DFT results

the Σ9 (771)/(-5-57)[1-10] asymmetric tilt grain boundary in rock-salt MgO
functional: hybrid DFT (HSE06)
remark: not checked against measurements
work of separation: 2.52 J/m2